[r2SCAN meta-GGA] Rb2Cu2SeTe [P4mm, no. 99]: electron effective mass = 0.16 m_e
[DFT (PBE)] TiNb2N3 [I4/mmm], +1% uniaxial strain along [110]: mean transverse strain = -0.146 %